Computed values

Calculations on I4/mcm Ta2B(101) on R-3m B(10-11) with r²SCAN+rVV10 (remark: this method failed a lab check: work of separation) yield a work of interfacial separation of 4.80 J/m².

Calculations on WO3(001) on top of Gd2Ti2O7(100) with r²SCAN+rVV10 yield a work of interfacial separation of 0.935 J/m², a shortest nearest-neighbor distance across the interface of 1.99 Å and an interface dipole of 0.470 eV.

Calculations on P63/mmc Mg(10-10) on P-31c Ti3O(10-10) with r²SCAN+rVV10 yield a work of interfacial separation of 2.25 J/m², a shortest nearest-neighbor distance across the interface of 2.04 Å and a ΔΦ (Mg relative to Ti3O) of 0.425 eV.

Calculations on CuAlTe2(110) on top of AgInSe2(110) with r²SCAN+rVV10 yield a work of interfacial separation of 1.05 J/m², a shortest nearest-neighbor distance across the interface of 2.38 Å and an interface dipole of -0.111 eV.

With r²SCAN+rVV10, we obtain for Fm-3m BaSe(100) on Amm2 BaTiO3(100) a work of interfacial separation of 0.670 J/m², a shortest nearest-neighbor distance across the interface of 2.68 Å and an interface dipole of -0.560 eV.

Calculations on MgSe2(110) on top of Si(110), lattice match 3 with r²SCAN+rVV10 yield a work of interfacial separation of 1.46 J/m², a shortest nearest-neighbor distance across the interface of 2.30 Å and an interface dipole of -0.0566 eV.

Calculations on F-43m InAs(111)A on R-3 Zn2SiO4(21-31) with r²SCAN+rVV10 yield a work of interfacial separation of 0.928 J/m², a shortest nearest-neighbor distance across the interface of 2.16 Å and an interface dipole of -0.620 eV.

Calculations on Co2Si(001) on top of K2Te(111) with r²SCAN+rVV10 (remark: this method failed a lab check: work of separation) yield a work of interfacial separation of 0.727 J/m².

Calculations on Fm-3m MgSe(100) on R-3m RbTmS2(10-11) with r²SCAN+rVV10 yield a work of interfacial separation of 0.353 J/m², a shortest nearest-neighbor distance across the interface of 2.53 Å and an interface dipole of 1.66 eV.

With r²SCAN+rVV10, we obtain for GaSb(110) on top of hexagonal BN(0001) a work of interfacial separation of 0.219 J/m², a shortest nearest-neighbor distance across the interface of 3.59 Å and an interface dipole of 0.206 eV.

With r²SCAN+rVV10, we obtain for NaF(100) on top of Ag3PS4(100) a work of interfacial separation of 0.237 J/m², a shortest nearest-neighbor distance across the interface of 2.35 Å and an interface dipole of -1.14 eV.

Calculations on CaPdF6(11-20) on top of PbS(100) with r²SCAN+rVV10 yield a work of interfacial separation of 0.733 J/m², a shortest nearest-neighbor distance across the interface of 2.20 Å and an interface dipole of 2.08 eV.

Calculations on VN(100) on top of MgO(100) with r²SCAN+rVV10 (remark: this method failed a lab check: work of separation) yield a work of interfacial separation of 2.50 J/m².

With r²SCAN+rVV10, we obtain for Ir(100) on top of Fe3Si(100), lattice match 2 a work of interfacial separation of 6.80 J/m², a shortest nearest-neighbor distance across the interface of 2.56 Å and a ΔΦ (Ir relative to Fe3Si) of 1.45 eV.

Calculations on Fm-3m CaO(100) on P63/mmc ScAl3C3(10-10) with r²SCAN+rVV10 yield a work of interfacial separation of 1.30 J/m², a shortest nearest-neighbor distance across the interface of 1.84 Å and an interface dipole of -1.78 eV.

With r²SCAN+rVV10, we obtain for P-3m1 TiTe2(0001) on Cmcm ZrSi2(010) a work of interfacial separation of 1.40 J/m², a shortest nearest-neighbor distance across the interface of 2.86 Å and a ΔΦ (TiTe2 relative to ZrSi2) of 0.886 eV.